Calculated properties

| formula | space group | case | method | remark | result |
|---|---|---|---|---|---|
| gas-phase abstraction from RhCl(PF3)2 by atomic hydrogen to form Rh(PF3)2 and HCl | - | - | ωB97M-V//ωB97X-D3(BJ) | this method missed its lab check on transition metals' reaction enthalpies | Δ$_r$H(298 K) -78.5 kJ mol⁻¹; ΔG$_r$ at 1 bar and 100 °C -96.9 kJ mol⁻¹; ΔG$_r$ at 1 bar and 200 °C -102.0 kJ mol⁻¹; ΔG$_r$ at 1 bar and 300 °C -106.9 kJ mol⁻¹; ΔG$_r$ at 1 bar and 400 °C -111.6 kJ mol⁻¹ |
| hydrogenated amorphous silicon carbonitride (SiCN:H) with 21% H (modelled as Si46N32C26H28) | - | reaction Si-H + HF → Si-F + H2 of one molecule with one Si-H bond, at one 1.47 Å bond picked for a low transition state, with the attacked Si bonded to 1 H, 2 N and 1 C, and the leaving H to 1 Si | rev-vdW-DF2 on r2SCAN+rVV10 geometries | not checked against measurements; the glass is a bond-switching model; this glass's gap and easiest reactions may be those of defects | encounter complex energy relative to the infinitely separated molecule and glass -0.09 eV |
| clean (2×1)-reconstructed Si$_{0.25}$Ge$_{0.75}$(001) under −3.0% epitaxial strain, matched to Si | - | reaction AsH3(g) → AsH2* + H* (dissociative adsorption) at the two atoms of one dimer (bare Si and bare Si), in-plane supercell area 2.36 nm² | r2SCAN+rVV10 | one random arrangement of the alloy | zero-point energy correction to the activation energy from the adsorbed state -0.09 eV; difference in zero-point energy between the transition state and the separated reactants -0.01 eV; zero-point vibrational contribution to ΔE$_{ads}$ in the pre-reaction state 0.07 eV; ZPE correction to the reaction energy, separated reactants → product 0.06 eV |
| amorphous-phase InGaZnO$_4$ | - | Zn atom (with a share of the trapped electrons; neighbours O at 1.99, 1.99 and 2.17 Å; nearest metal Ga at 2.43 Å; 4.09 Å from the defect) at interstitial H (charge -1; as a hydroxyl; nearest metals In at 2.5 Å, Ga at 2.6 Å, Ga at 2.7 Å, In at 2.8 Å and Ga at 2.9 Å) | r2SCAN ΔSCF | not checked against measurements; a learned potential made the glass; metals trap two of the electrons, and in HSE06 such forms are almost never as stable as charge +1; without the cell's charged background, about 0.2 eV higher per unit of positive charge | Zn 2p core-level binding energy shift relative to the Zn average in the defect-free film 0.11 eV |
| adsorbed SiCl$_4$ on bare Ir(111) | - | coverage 0.98 per nm², reacted: split into SiCl3 (on Ir) and Cl (on Ir), 1 Si-Cl bond opened | rev-vdW-DF2 | the same calculation in r2SCAN+rVV10 missed its lab check; other products may be lower | energy change on reactive adsorption of the gas-phase molecule (negative if exothermic) -1.79 eV |
| B2 RhAl | Pm-3m | r2SCAN structure | r2SCAN + Boltzmann transport with a constant mean free path | this method missed its lab check; the mean Hall coefficient's sign depends on the scattering that is assumed | ordinary Hall coefficient for ω$_{cτ}$ ≪ 1 at 295 K (R$_H$ < 0 for electrons) -2.04 ×10⁻¹⁰ m³/C |
| dissociative ionization of gaseous Hf(SiCl$_3$)Cl$_3$ into Hf(SiCl$_3$)Cl$_2$ + Cl⁺ + 2 e⁻ by electron impact | - | - | r2SCAN-D4//ωB97X-D3(BJ) | not checked against measurements | thermochemical threshold E$_{th}$(0 K) 18.50 eV |
| SiH(CH3)3 adsorbed on Ru(0001) | - | - | r2SCAN+rVV10//rev-vdW-DF2 | the same calculation in rev-vdW-DF2 missed its lab check | ΔE$_{ads}$ (negative for stable adsorption) -0.57 eV; formation energy taking CH$_4$(g), SiH$_4$(g) and H$_2$(g) as reference states 0.16 eV |
| the gas-phase dissociation B(tBu)Cl2 → B(tBu)Cl + Cl | - | - | ωB97M-V//ωB97X-D3(BJ) | not checked against measurements | energy required to break the bond at T = 0 K 5.31 eV |
| amorphous HfO2 with 6.7 OH per nm² | - | reaction O-H* + Ru(EtCp)2 → O-Ru(EtCp)* + EtCpH (Ru(EtCp)2 = bis(ethylcyclopentadienyl)ruthenium) at a full inhibitor layer of 3-hexyne (bound by hexyne + H* → C6H11*; 2.5 per nm²), less one molecule per cell,, 1.19 nm² cell | ωB97M-V//r2SCAN+rVV10 | not checked against measurements; one patch of a glass that a learned potential made | E(adsorbed products) − E(separated reactants) 1.39 eV; energy of the separated products relative to the separated reactants 2.03 eV |
| amorphous SiO$_2$ film surface with an areal OH density of 4.1/nm² | - | reaction O-H* + Mo(NtBu)2(NMe2)2 → O-Mo(NtBu)2(NMe2)* + HNMe2 (Mo(NtBu)2(NMe2)2 = bis(tert-butylimido)bis(dimethylamido)molybdenum) at a full inhibitor layer of butylphosphonic acid (bound by BuPO3H2 + OH* → PC4H10O3* + H2O; 3.4 per nm²), less one molecule per cell,, at a gas pressure of 10 Pa, in a 1.45 nm² simulation cell | transition-state theory on ωB97M-V//r2SCAN+rVV10 | not checked against measurements; a lower path may exist; one patch of a glass that a learned potential made; the slab has a lower form; with estimated vibrations | log10(net TOF / s⁻¹) at 150 °C, without competing reactions -7.6; log10(net TOF / s⁻¹) at 250 °C, without competing reactions -6.1; log10(net TOF / s⁻¹) at 350 °C, without competing reactions -5.2 |
| Cu | Fm-3m | free-standing 0.76 nm thick (110) film, 6 atomic layers, with 5.5 O atoms/nm² adsorbed in an ordered layer on the top face | r2SCAN | not checked against measurements | surface binding energy per adsorbed O atom with respect to ½ O$_2$ (negative if favourable, not ZPE-corrected) -1.72 eV |
| germanium | - | substitutional Be (Be$_\text{Ge}$), charge state -2, free-carrier scattering neglected, defect concentration 1 × 10²⁰ cm⁻³ | r2SCAN + T-matrix and Boltzmann transport | this method missed its lab check on dopants that give free carriers | 300 K lattice thermal conductivity with phonon MFPs boundary-limited to 20 nm 7.35 W m-1 K-1; 300 K lattice thermal conductivity with phonon MFPs boundary-limited to 100 nm 15.2 W m-1 K-1; 300 K lattice thermal conductivity with phonon MFPs boundary-limited to 1000 nm 27.4 W m-1 K-1 |
| the reaction H2O* + O* → 2 OH* on Si-terminated NbSi2(10-12) | - | - | r2SCAN+rVV10//rev-vdW-DF2 | not checked against measurements; the surface itself rearranges | ΔE$_r$ (each adsorbed species calculated separately) -0.74 eV |
| Si$_3$N$_4$(0001) (β phase, NH$_2$: 6.0 nm⁻², NH: 6.0 nm⁻²) | - | N atom (in C6H18HfN3; bonded to 2 C and Hf; one of 2 alike) of the adsorbed product of the step N-Hf(NEtMe)3* + NH3 → N-Hf(NH2)(NEtMe)2* + HNEtMe (earlier: Hf(NEtMe)4 binds at N-H and loses NEtMe as HNEtMe), at a coverage of 0.67/nm² | PBEsol ΔSCF on r2SCAN+rVV10 geometries | its lab check passed, but had no case like this; the product may have lower forms | E$_B$(N 1s) (adsorbate-free surface E$_{vac}$ = 0, calibrated to one experimental line) 401.30 eV; E$_B$(N 1s) − E$_B$(substrate N 1s) 0.75 eV |
| NiAl | Pm-3m | slip by [001] on (110) | LDA on r2SCAN geometries | not checked against measurements | unstable stacking fault energy γ$_{usf}$ with relaxation only normal to the slip plane 1338 mJ/m² |
| gas-phase reaction IrO2 → Ir + O2 | - | - | optB88-vdW//PBE0-D3(BJ) | the same calculation in ωB97M-V missed its lab check on main-group barriers; the saddle lies below the separated products | single-step activation enthalpy at 298 K 442.7 kJ mol⁻¹ |
| O-site Cl in amorphous In-Ga mixed oxide ([In]:[Ga] = 3:1) | - | on a fourfold-coordinated O site with Ga (1.84, 1.98 Å) and In (2.24, 2.43 Å) neighbors in the defect-free host | DD-PBE0 | a learned potential made the glass; not checked against measurements; one site in one model; includes a lasting rearrangement of the glass | (+1/−1) charge transition level below the CBM -0.18 eV |
| In-Ga-Zn oxide (amorphous, 2:2:1 metal atomic ratio) | - | mean spectrum of 8 random O atoms, pristine, quenched model 3, 1 eV broadening, energies calibrated against the measured ZnO peak | r2SCAN with a full core hole | not checked against measurements; a learned potential made the glass | O K-edge absorption cross section at the 1st of 2 peaks 0.94 Mb; absolute height of the 2nd of 2 peaks in the oxygen K-edge absorption spectrum 0.71 Mb |
| gallium antimonide | F$\bar{4}$3m | He occupying an interstitial site at an APB on the (110) plane, in the q = 0 charge state | PBEsol on rescaled r2SCAN geometries (VASP) | not checked against measurements | defect–fault interaction energy at the energetically preferred fault site, negative if attractive 0.031 eV; minimum segregation energy among sites near the fault, negative if attractive -0.004 eV |
| unsupported 2-cation-layer ZrO$_2$ (101) slab cleaved from the tetragonal P42/nmc phase | - | orientation given for a 3.6 × 3.6 × 5.2 Å bulk cell, top and bottom each with 4 × (O exchanged for 2 F) per 45 Å² | r2SCAN+rVV10 | not checked against measurements; the film left that phase as it relaxed, and what it became depends on the search; the phase may yet survive in DFT | slab excess energy over the bulk crystal and isolated HF and H$_2$O at 0 K, divided by the combined area of both faces -1.234 J m⁻²; formation energy relative to bulk monoclinic P21/c and gas-phase HF and H$_2$O at 0 K -814.7 meV per cation; substitution energy per O replaced with 2 F, relative to the clean slab, with HF as reactant and H$_2$O as by-product (negative if exothermic) -1.864 eV; absolute vacuum-level difference between the two surfaces 0.00 eV |
| gaseous FeF(CO)4 | - | name: tetracarbonylfluoroiron | r2SCAN-D4//ωB97X-D3(BJ) | not checked against measurements; a ground state's spin is unsure | adiabatic IP 9.00 eV |
| TiH(NH$_2$) on the N/Ti-terminated (100) surface of TiN | - | - | RPBE//rev-vdW-DF2 | the same calculation in rev-vdW-DF2 missed its lab check | energy of formation from Ti(s) and NH$_3$(g) 0.04 eV |
| (NH$_2$ + H)/AlN(10$\bar{1}$0) at full coverage (one NH$_2$ atop each surface Al, one H atop each surface N) | - | band of the Al-N stretch of NH bonded to Al and Hf (mixed with the Hf-N stretch of NH bonded to Al and Hf; wag of NH2 bonded to Al and Hf; one mode per cell) at the reacting site after the step N-H* + HfCl4 → N-HfCl3* + HCl, 0.9 nm² per periodic cell | HSE06-D3(BJ) | the product may have lower forms | harmonic frequency 846 1/cm |